Calculated properties

Compound & Space group & System & Method & Remark & Enthalpy of formation [eV atom⁻¹] & experiment \\
\hline
GaAl$_5$SbAs$_5$ & Pmm2 & - & PBEsol & - & -0.35 & - \\
La2NiAgGe4 & Amm2 & - & r2SCAN & doubtful: it includes the strain energy of another functional's geometry & -0.67 & - \\
ordered Sn$_{0.3}$Ge$_{0.4}$Si$_{0.3}$ & Imm2 & - & PET-OMAD-S (machine-learned potential) & - & 0.09 & - \\
Hf$_4$WS$_4$Se$_6$ & P3m1 & - & HSE06 & doubtful: it includes the strain energy of another functional's geometry & -1.32 & - \\
ScGe$_2$ & C2/m & - & WC & doubtful: it includes the strain energy of another functional's geometry & -0.44 & - \\
Sr$_4$TaSbN$_2$O$_6$ & Amm2 & - & r2SCAN & - & -2.46 & - \\
Fe$_3$Cu$_2$ & R$\bar{3}$m & - & MACE-MPA-0 (machine-learned potential) & not the ground state & 0.12 & - \\
VSn$_2$PtS$_8$ & P2/m & - & rev-vdW-DF2 & - & -0.55 & - \\
Sn$_5$S$_3$Se$_6$Te & P3m1 & - & HSE06 & doubtful: it includes the strain energy of another functional's geometry & -0.31 & - \\
BaCo2Cl6 & P-31m & - & r2SCAN & - & -1.53 & - \\
hexagonal NiSe & P63/mmc & - & LDA & - & -0.30 & NiSe (phase not stated): formation enthalpy -14.1 kcal/mol (298 K) \\
ScAlTa2O8 & P2 & - & WC & doubtful: it includes the strain energy of another functional's geometry & -3.10 & - \\
UPt2Ge2 & I4/mmm & - & PET-OMat-S (machine-learned potential) & - & -0.46 & - \\
ScTiIr2 & P4/mmm & - & RPA@r2SCAN & doubtful: it includes the strain energy of another functional's geometry & -0.97 & - \\
Mg$_3$Zn$_3$S$_5$Se & P1 & - & WC & doubtful: it includes the strain energy of another functional's geometry & -1.10 & - \\
C5H3Cl2HgI2Bi & C2/c & - & rev-vdW-DF2 & doubtful: it includes the strain energy of another functional's geometry & 0.02 & - \\
MgZr$_2$Pt$_4$Zn & R$\bar{3}$m & R$\bar{3}$m-ordered, unlike-pair fraction 50% & r2SCAN+SOC & doubtful: it includes the strain energy of another functional's geometry & -0.89 & - \\
Mn2As2O7 & C2/m & spins ferromagnetic & r2SCAN & - & -1.68 & - \\
HgZn$_5$S$_5$Se & P3m1 & - & PET-MAD-S 1.6 (machine-learned potential) & - & -0.84 & - \\
BaAsO$_3$ & Fm$\bar{3}$m & - & HSE06 & - & -1.90 & - \\
Ir$_6$Pt & C2/m & - & HSE06 & - & 0.03 & - \\
BaYLiSe$_3$ & P2$_1$/m & - & r2SCAN & - & -2.12 & - \\
ordered VSe$_{1.75}$S$_{0.25}$ & P3m1 & ferromagnetic & MS-PBEl & doubtful: it includes the strain energy of another functional's geometry & -0.70 & - \\
Al4NP2Sb & Pmm2 & - & r2SCAN & - & -0.53 & - \\
CsZnAs3O6 & R3 & - & PBEsol & - & -1.36 & - \\
Ta$_2$IrAl$_3$ & P6$_3$/mmc & - & HSE06 & doubtful: it includes the strain energy of another functional's geometry & -0.69 & - \\
La$_2$RhIn$_4$Ge$_2$ & I4/mmm & - & HSE06 & doubtful: it includes the strain energy of another functional's geometry & -0.70 & - \\
MgTaRuCu & F-43m & - & r2SCAN & - & -0.10 & - \\
Sr$_2$In$_2$Bi & Cmmm & - & mBEEF & doubtful: it includes the strain energy of another functional's geometry & -0.62 & - \\
ordered Ga$_{0.5}$Al$_{0.5}$Se & I4/mcm & - & PBEsol & - & -0.58 & - \\
Ru2Pt2PdMn2Ni & C2/m & - & N12 & doubtful: it includes the strain energy of another functional's geometry & 0.01 & - \\
YFeIn$_5$ & P4/mmm & - & PBEsol & - & -0.25 & - \\